## tetragonal VW₂Si₆ (space group I4/mmm, No. 139), gap: HSE06, wavelength: 340, period: 100, width: 30, height: 150
Meep, on r²SCAN results
wire-grid PER at 340 nm: 50.7 dB
optical transmission through the wire-grid polarizer (WGP) at 340 nm: 47 %